Calculated properties

When substitutional Ge on the Mo site in 2H-MoS2 (site fraction 1/8) is calculated with r2SCAN+rVV10, the substitutional energy is 5.3 eV. When substitutional Ga on the In site in Au-In compound Au6In [P4/mmm] (site fraction 1/4) is calculated with WC (remark: doubtful: it includes the strain energy of another functional's geometry), the substitutional energy is 0.1 eV. We ran PET-OMat-S (machine-learned potential) on substitutional Ga on the Ge site in Bi1 Ge1 Te3 [P-1] (site fraction 1/6) and found that its substitutional energy is -0.3 eV. When substitutional Cu on the Hg site in zinc blende HgSe (site fraction 1/16) is calculated with LDA (remark: doubtful: it includes the strain energy of another functional's geometry), the substitutional energy is 0.3 eV.